Calculations on the oxygen vacancy near the interface between nitrided SiO2 and the polar faces of 4H-SiC (0.4 Å into the amorphous SiO2 from interface 1, the Si face, (0001), of 4H-SiC against nitrided SiO2, total charge 0, reaction: Si-Si + NH3 → Si-NH2 + H-Si) with r2SCAN + harmonic transition-state theory (remark: one path at one site in one model; an end point may not be fully relaxed; may include a change elsewhere in the stack; only H's modes are counted, with one too many at the saddle; no tunnelling; not checked against measurements) yield a kinetic isotope effect on the reverse rate, hydrogen over deuterium (at 125 °C) of 0.9 and a kinetic isotope effect on the reverse rate, hydrogen over deuterium (at 400 °C) of 1.0.